| Compound | Symmetry | System | Theory | Result |
|---|---|---|---|---|
| Ge2 Hf1 Ni3 | #194 | neutral Hf-site vacancy (V_Hf), supercell size: 36 atoms | r2SCAN | mean outward displacement of first-shell atoms from the defect site -0.033 angstrom; largest host-atom relaxation distance 0.168 angstrom |
| Co3 Ni1 Pt4 | #139 | - | PBEsol | electronic density of states near the Fermi level (within about 0.4 eV) 1.261 states/eV per atom; spin polarisation near the Fermi level -53.05 %; max. atomic spin moment ms 1.847 μ_B; magnetocrystalline anisotropy energy (MAE, easy axis positive) 0.763 meV per atom; magnetocrystalline anisotropy energy per unit volume (positive values favor an easy axis) 9.470 MJ/m³; atomic orbital magnetic moment (most magnetic element) 0.094 μ_B |
| Ti6O2N | P42/mnm | - | HSE06 | ΔHf -1.71 eV atom⁻¹ |
| (001)-oriented In1 Ni4 Sn6 surface | #121 | thickness t = 4.7 Å | optB86b-vdW | electronic density of states near the Fermi level (within about 0.2 eV) 0.644 states/eV per atom |